Calculated properties

Q: What does r²SCAN+SOC give for the (11-20) surface of Rh<sub>3</sub>Cu (R-3m) (film thickness 6.7 Å)?
A: The work function is 4.55 eV.

Q: What does BEEF-vdW give for the (101) surface of RuCu<sub>2</sub>Al<sub>3</sub> (P4/mmm) (film thickness 14.2 Å)?
A: The work function is 4.64 eV.

Task: estimate the PBEsol result for a (010) slab of MnFe<sub>3</sub>Co (film thickness ~8 Å, plane indexed on the ordered lattice, Pt replacing the outermost Mn atoms).
Answer: work function 5.06 eV

Q: What does PBEsol give for a (110) slab of Hf<sub>3</sub>RhCu<sub>2</sub> (approximately 9 Å thick, {110} in cubic notation, with nickel replacing the outermost copper)?
A: The work function is 4.05 eV.